compound & space group & functional & lattice parameter a [Å] & lattice parameter b [Å] & cell parameter along the c axis [Å] & density [g/cc] & mean nearest-neighbour (NN) spacing [Å] \\
\hline
Pb2ZrSnO6 & Pmm2 & PBE & 4.159 & 8.269 & 4.250 & 8.182 & 2.148 \\